Calculated properties

* trigonal Al$_{3}$P$_{2}$As (P-3m1, no. 164), +1% biaxial strain in the (0001) plane: GFN1-xTB (tight binding) E(ε) − E(0) 1.300 meV per atom, mean in-plane stress σ$_{∥}$ (positive = tensile) 1.226 GPa
* tetragonal Sc$_{2}$Y$_{2}$AlN$_{5}$ (I4mm, no. 107): DFT-PBE mean atomic volume 12.5 A^3/atom
* tetragonal Li$_{4}$AgF$_{5}$ (I4/mmm, no. 139): vdW-DF-cx hole effective mass (harmonic mean over directions) 1.020 mₑ
* rhombohedral Ca$_{2}$NCl (R-3m, no. 166): DFT-PBEsol static dielectric constant ε$_{0}$ 13.5